## Mn3Fe2Co2(11-20) surface in R3m, 4.8 Å film
GGA-PBEsol results
remark: doubtful
⟨dNN⟩: 2.346 Å
slab thickness between the outermost nuclei: 3.904 Å
minimum distance between any two atoms: 2.317 Å

## Li2TlAsI6, (11-20) thin film, about 11 Å thick (on the ordered crystal's own axes), with Br for the outermost I
HSE results
remark: doubtful: a label or description may not fit the structure that was computed
E_vac − E_CBM: 4.1 eV

## RbFe2Te3 in C2221, Rh_Fe center, 1 in 8
HSE results
DOS spin polarization near EF: 37.01 %
M_tot per cell: 3 μ_B
maximum spin magnetic moment on a single atom: 3.609 μ_B

## CaAg4P2 in P42/mnm, (001) surface, 4.1 Å film
optB88-vdW results
E_vac − E_CBM: 3.9 eV

## HfPtNiIn(110) surface in F-43m, 11.3 Å film
r²SCAN results
electronic density of states near the Fermi level (within about 0.2 eV): 0.549 states/eV per atom

## Ba3Zn2SnPb3 in Cm
PET-OMAD-S (machine-learned potential) results
cell volume per atom: 31 A^3/atom

## Ti3Ta3Si4 in C2, Sb_Si center (site 3 of 3), 1 in 12
r²SCAN results
cell length a: 9.475 Å
unit-cell parameter b: 9.521 Å
unit-cell edge length c: 3.468 Å
average distance from the dopant site to its 9 nearest neighbors: 2.707 Å
relative variation of the volume per atom: 2.175 %

## CaCO3-IIIb(010) surface, 12.1 Å film
HISS results
calculated direct gap Eg,dir: 7.297 eV

## Ca4Pt3(0001) surface in R-3m, 7.9 Å film
PET-OMat-S (machine-learned potential) results
E_surf: 0.4 J/m²

## HfTiO4 in I41md
r²SCAN results
Debye temperature derived from elastic moduli: 580.8 K

## Rb2AgNbS4(010) surface in Fddd, 13.5 Å film
rev-vdW-DF2 results
E_vac − E_CBM: 3.2 eV

## Ni3Ti-type TiPt3, Ga_Pt center (site 1 of 2), 1 in 24
GGA-PBEsol results
substitution energy: 0.5 eV

## Sc3ZnAl3Ge2(10-10) surface in P-62m, 11.7 Å film
r²SCAN results
E_surf: 1.2 J/m²

## WPd6Zn in P4/mmm, Va_Pd^0 center (next to 8 Pd, 2 W and 2 Zn), 32-atom cell
r²SCAN results
average displacement of first-nearest-neighbor atoms away from the defect site: -0.052 Å
largest displacement of a host atom: 0.122 Å

## RhZn2Ga in P63/mmc
GAM results
electronic density of states near the Fermi level (within about 0.2 eV): 0.476 states/eV per atom

## TiMnRuSn in F-43m
MACE-MPA-0 (machine-learned potential) results
longitudinal wave speed cL in a polycrystal: 5.670 km/s
transverse sound velocity vt of the polycrystalline aggregate: 3.144 km/s
Debye temperature derived from elastic moduli: 420.4 K